First-principles data

interface between Y₃Ti and a-HfO₂ by r2SCAN (remark: a learned potential made the glass; this method failed a lab check: effective work function on HfO₂) -> effective metal work function 3.34 eV
fcc Cu (111)/cubic Mg₂Sn (111) Schottky contact by r2SCAN+rVV10 with HSE06 band edges (remark: this method failed a lab check: a barrier's change between two metals on one substrate) -> Ec − EF at the interface -0.0758 eV, EF − Ev at the interface 0.117 eV
film of monoclinic Ba₂ZnO₃ (001) on tetragonal PbTiO₃ (100) by r2SCAN+rVV10 -> ideal work of separation (W_sep) 2.32 J m⁻², minimum distance across the interface d_min 1.84 Å, interface dipole -1.83 eV
cubic K₂Se (110)/tetragonal MgAs₄ (103) heterostructure by r2SCAN+rVV10 with HSE06 band edges -> valence band discontinuity ΔEv (positive if higher in the film) -1.37 eV, conduction band discontinuity ΔEc (positive if higher in the film) 0.192 eV
film of body-centered cubic Na (111) on trigonal Ti₃O (0001) by r2SCAN+rVV10 -> ideal work of separation (W_sep) 1.29 J m⁻², minimum distance across the interface d_min 3.02 Å, contact potential difference (CPD) -2.03 eV
film of K2NiF4-type Ba₂ZrS₄ (001) on orthorhombic Ca₂SiO₄ (100) by r2SCAN+rVV10 -> ideal work of separation (W_sep) 0.907 J m⁻², minimum distance across the interface d_min 2.56 Å, interface dipole 1.02 eV
film of hexagonal Hf₃Al₃C₅ (0001) on A15 W (110) by r2SCAN+rVV10 -> ideal work of separation (W_sep) 3.72 J m⁻², minimum distance across the interface d_min 2.32 Å, contact potential difference (CPD) -1.89 eV
film of rhombohedral perovskite PrAlO₃ (01-12) on anosovite-type Ta₃N₅ (110) by r2SCAN+rVV10 -> minimum distance across the interface d_min 1.95 Å
AlAs0.125P0.875/Al0.1875Ga0.8125As on GaAs0.75P0.25(001) by HSE06 + SOC -> conduction band discontinuity ΔEc (positive if higher in the second layer) 0.495 eV, valence band discontinuity ΔEv (positive if higher in the first layer) -0.873 eV, computed Eg(first layer) 1.97 eV, computed Eg(second layer) 1.59 eV
film of cubic BP (110) on cubic InAs (110) by r2SCAN+rVV10 -> ideal work of separation (W_sep) 1.15 J m⁻², minimum distance across the interface d_min 2.09 Å, interface dipole 0.981 eV
MoSeTe/HfS₂ vdW heterojunction by HSE06 with r2SCAN's spin-orbit shift (remark: unreliable, as it has next to no gap) -> computed Eg(bottom layer) 2.01 eV, computed Eg(top layer) 1.59 eV
film of hexagonal Zr (0001) on orthorhombic PdSi (111), fit 2 by r2SCAN+rVV10 -> ideal work of separation (W_sep) 3.92 J m⁻², minimum distance across the interface d_min 2.64 Å, contact potential difference (CPD) -0.440 eV